[GW (G0W0@PBEsol)] SeZn: calculated smallest direct gap = 2.060 eV [experimental value: band gap 2.67 eV (cubic, 300 K)]
[DFT-PBE] S4SnZr in Cmmm, no. 65 (remark: without LO-TO splitting): highest zone-center phonon = 365 cm-1
[DFT-PBE] AlAu2Mn3 in Fd-3m, no. 227: formation energy = 0.03 eV/atom
[DFT (LDA)] B2NP in P3m1: density of states within about 0.4 eV of the Fermi level = 0.229 states/eV per atom
[rev-vdW-DF2] WTaTe4 in P-6m2: formation energy = -0.17 eV/atom
[DFT-PBE] Cs2NbS6Ta in Fm-3m, no. 225: formation energy = -0.97 eV/atom
[PBEsol0] MoO6Te in P4mm, no. 99: calculated band gap = 2.16 eV
[DFT (LDA)] ordered Sb2S1.5Se1.5, 2D form (remark: doubtful): electron affinity = 4.63 eV